Simulation summary

Within rev-vdW-DF2//r2SCAN+rVV10, the ligand transfer O* + PCl3 → O-PCl2* + Cl*, which hands Cl to a top Hf atom (originally bonded to 6 O) on bare monoclinic HfO2(-111) (1.31 nm² cell) (remark: not checked against measurements) is found to have an adsorption energy before reaction (negative if bound) of -0.90 eV. Within HSE06-D3(BJ)//r2SCAN+rVV10, the reaction GaCH3(g) + H* → GaH(CH3)* (insertion in a surface bond) at a surface N atom on H/GaN(000-1) (three-quarters of the surface atoms H-terminated, A = 1.05 nm² per cell) (remark: not checked against measurements) is found to have an adsorption energy before reaction (negative if bound) of -1.42 eV and a reaction energy (from the separated reactants to the product) of -1.56 eV. Within RPBE//r2SCAN+rVV10, the etch step H(g) → H (on its neighbour Ge), with the surface's Ge-Ge parted (the first reaction of H• near the Ge-Ge back bond of (*Ge)2GeCl2; once the site has reacted with 1 Cl2) on Ge(100)(2×1)-Cl, one Cl atop each dimer atom (1.28 nm² supercell) (remark: not checked against measurements; includes the strain of a crowded layer) is found to have an adsorption energy before reaction (negative if bound) of 0.09 eV and a reaction energy (from the separated reactants to the product) of -0.96 eV. The reaction O-Hf(NEtMe)3* + H2S → O-Hf(NEtMe)2(SH)* + HNEtMe (co-reactant's ligand exchange; following O-H* + Hf(NEtMe)4 → O-Hf(NEtMe)3* + HNEtMe; the grafted Hf is bonded to one O and one OH of the surface) on hydroxylated α-cristobalite SiO2(101) with 4.9 single silanols per nm² (1.63 nm² supercell) was studied in ωB97M-V//r2SCAN+rVV10 (remark: not checked against measurements), where its adsorption energy before reaction (negative if bound) equals -0.46 eV, its reaction energy (from the separated reactants to the separated products) equals -0.20 eV, its reaction energy (from the separated reactants to the separated products, at the best site found) equals -0.43 eV, its reaction energy (from the separated reactants to the adsorbed products, before desorption) equals -0.66 eV and its desorption energy of the gaseous product equals 0.46 eV. Within RPBE//r2SCAN+rVV10, the reaction Ru(dmbd)(CO)3 → Ru(dmbd)(CO)2* + CO (neutral ligand's displacement; dmbd = 2,3-dimethylbutadiene) on β-Si3N4(0001) surface with 6.0 NH2/nm² and 6.0 NH/nm² (1.50 nm² supercell) (remark: not checked against measurements) is found to have an adsorption energy before reaction (negative if bound) of 0.30 eV, a reaction energy (from the separated reactants to the separated products) of 1.55 eV, a reaction energy (from the separated reactants to the adsorbed products, before desorption) of 1.88 eV and a desorption energy of the gaseous product of -0.33 eV. The reaction SiH3CH3(g) → SiH2CH3* + H* (dissociative adsorption; SiH2CH3 goes to the Ge atom and H to the Si atom) at two bonded surface atoms (bare Si and bare Ge) on otherwise H-terminated Si(110) (1.25 nm² supercell) was studied in r2SCAN+rVV10 (remark: not checked against measurements), where its adsorption energy before reaction (negative if bound) equals -0.53 eV and its reaction energy (from the separated reactants to the product) equals -2.11 eV. Within RPBE//r2SCAN+rVV10, the reaction N-AlMeCl* + NH2 → N-AlCl(CH2)* + NH3 (hydrogen abstraction by a radical; following N-H* + AlMe2Cl → N-AlMeCl* + CH4; the grafted Al is bonded to one N and one NH2 of the surface) on (10-10) surface of AlN with one NH2 group on each outermost aluminum atom and one hydrogen atom on each outermost nitrogen atom (cell area 0.93 nm²) (remark: not checked against measurements; no other adsorption site was searched) is found to have an adsorption energy before reaction (negative if bound) of -0.01 eV. The reaction Mg(C5H5)2(g) → MgC5H5* + C5H5* (dissociative adsorption; MgC5H5 goes to the Ga atom and C5H5 to the P atom) at two top atoms that surface each other across a trough (bare Ga and bare P) on clean GaP(110) surface (1.25 nm² supercell) was studied in rev-vdW-DF2//r2SCAN+rVV10 (remark: not checked against measurements), where its adsorption energy before reaction (negative if bound) equals -0.95 eV and its reaction energy (from the separated reactants to the product) equals -0.15 eV. Within ωB97M-V//r2SCAN+rVV10, the reaction AlCl3(g) → AlCl2* + Cl* (dissociative adsorption) at two neighbouring top atoms (bare C and bare C) on otherwise H-covered 4H-SiC(000-1) (0.98 nm² cell) (remark: not checked against measurements) is found to have an adsorption energy before reaction (negative if bound) of -3.64 eV. The etch step (*Si)3Si• + HF(g) → (*Si)3SiF + H(g) (the dangling bond taking F from HF) on Si(111), with one H on each top Si atom (1.15 nm² cell) was studied in rev-vdW-DF2//r2SCAN+rVV10 (remark: not checked against measurements), where its adsorption energy before reaction (negative if bound) equals -0.17 eV and its reaction energy (from the separated reactants to the separated products) equals 0.29 eV. The ligand transfer F* + Al(CH3)3 → CH3* + AlF(CH3)2, which hands CH3 to a top Ga atom (originally bonded to 5 F) on GaF3(01-12) at its fivefold site (2.01 nm² cell) was studied in RPBE//r2SCAN+rVV10 (remark: not checked against measurements; a ligand has nearly transferred in the adsorbed state), where its adsorption energy before reaction (negative if bound) equals -1.20 eV. Within r2SCAN+rVV10, the reaction NH3 → NH2* + H* (dissociative adsorption) on (110) face of molybdenum with 0.5 monolayer of atomic oxygen in a (2×1) superstructure on threefold-coordinated hollow sites (1.12 nm² supercell) (remark: not checked against measurements) is found to have an adsorption energy before reaction (negative if bound) of -1.18 eV, a reaction energy (from the separated reactants to the product) of -0.85 eV and a reaction energy (from the separated reactants to the product, at the best site found) of -1.54 eV.